DFT results

Ge<sub>3</sub>Pt<sub>4</sub> [C2/m] by LAK (remark: doubtful: it includes the strain energy of another functional's geometry) -> E<sub>form</sub> -0.21 eV atom⁻¹